Formula & Space group & Case & Theory & Electron affinity [eV] \\
\hline
Al4P3As & R3m & (11-20) surface, 9.8 Å film & BLYP & 4.3 \\